Crystal; Space group; Theory; Result
Mn4Ir3Ga; Pmmm; r²SCAN; "ρ 12.92 g/cm³; cohesive energy per atom 5.03 eV atom⁻¹; Fermi-level density of states 0.53 per eV per atom"
Cu3As2; P-421m; r2SCAN+rVV10; "ρ 6.90 g/cm³; ΔE vs. competing phases 30 meV atom⁻¹; cohesive energy per atom 3.67 eV atom⁻¹; Fermi-level density of states 0.41 per eV per atom"